1. diamond-cubic Ge in Fd-3m, Ga on Ge's site next to interstitial Li, at the measured lattice, charge 0, C3v symmetry: GGA-PBEsol Li–Ga bond length at the defect (64-site supercell, single k-point) 2.486 angstrom
2. elemental silicon, lithium at an interstitial site complexed with a substitutional gallium dopant, 0 charge state, C_3v configuration: HSE06 at r2SCAN's lattice Li–Ga bond length at the defect (64-site supercell, single k-point) 2.386 angstrom